Calculated properties

Calculations on the S_{Sb} defect (site 2 of 2) in Ga₄Sb₃Bi in P4̄m2 (1 out of 12) with DFT (PBE) yield a theoretical energy gap between occupied and unoccupied states of 0.000 eV.
With PBE+D3(BJ), we obtain for the Cd_{Hg} defect (next to 1 S and 3 Te) in Hg₂STe in P3m1 (1 out of 18) a theoretical energy gap between occupied and unoccupied states of 0.000 eV.
Calculations on the Ge_{C} defect (site 1 of 5) in 15R-carborundum (1 out of 20) with DFT (PBEsol) yield a theoretical energy gap between occupied and unoccupied states of 0.000 eV.
Calculations on In4Ga4Al4Sb11As in P3m1 with rSCAN yield a theoretical energy gap between occupied and unoccupied states of 0.000 eV.
With PBEsol0, we obtain for vacancy-ordered double perovskite caesium hexachlorogermanate in Fm3̄m a theoretical energy gap between occupied and unoccupied states of 4.263 eV.
With HSE06+D3(BJ)-ATM, we obtain for a substitutional vanadium impurity at the titanium site in TiHfCl₈ in P2 (1 out of 4) a theoretical energy gap between occupied and unoccupied states of 2.538 eV, a cell spin magnetic moment of 1 Bohr magnetons and a largest single-site spin moment (m_max) of 0.921 Bohr magnetons.
Calculations on a neutral W vacancy (site 1 of 2) in MoW3S8 in Imm2 (24-atom cell) with vdW-DF-cx (remark: doubtful: the moment doesn't fit the electron count, so bands are partly filled on this k-mesh) yield a theoretical energy gap between occupied and unoccupied states of 0.000 eV.
Calculations on the Se_{Mo}⁰ defect (site 2 of 3) in Mo₂SSe₃ in P6̄m2 (36-atom supercell) with PBE+D3(BJ) yield a theoretical energy gap between occupied and unoccupied states of 0.000 eV.
With DFT (PBE), we obtain for the V_{Si}⁰ defect in hexagonal chromium disilicide (27-atom supercell) (remark: doubtful: the moment doesn't fit the electron count, so bands are partly filled on this k-mesh) a theoretical energy gap between occupied and unoccupied states of 0.000 eV.
With DFT (PBE), we obtain for CrWS₂Se₂ in P3m1 a theoretical energy gap between occupied and unoccupied states of 0.086 eV.
With RPBE, we obtain for a neutral Mn-on-Ni antisite in MnNiF4 in Cmmm (24-atom cell) a theoretical energy gap between occupied and unoccupied states of 0.887 eV.
With DFT-LDA, we obtain for the Sb_{Bi}⁰ defect (site 1 of 2) in GeBi₂Sb₂Te₇ in P3m1 (36-atom supercell) a theoretical energy gap between occupied and unoccupied states of 0.149 eV.
With hybrid DFT (HSE06), we obtain for a neutral Si vacancy in SiC7 in P-42m (under +0.8% of biaxial strain in the (001) plane, 32-atom cell) a theoretical energy gap between occupied and unoccupied states of 0.000 eV, a cell spin magnetic moment of 2 Bohr magnetons and a largest single-site spin moment (m_max) of 0.285 Bohr magnetons.
Calculations on Cu substituting for Be in BeF2 in P6222 (1 in 9) with LDA+U yield a theoretical energy gap between occupied and unoccupied states of 3.587 eV.
With PW91, we obtain for Al₂GaIn₂As₅ in Cm a theoretical energy gap between occupied and unoccupied states of 0.188 eV.
With DFT (PBE), we obtain for a neutral Cd vacancy in CdHgSSe in P3m1 (36-atom cell) a theoretical energy gap between occupied and unoccupied states of 0.000 eV.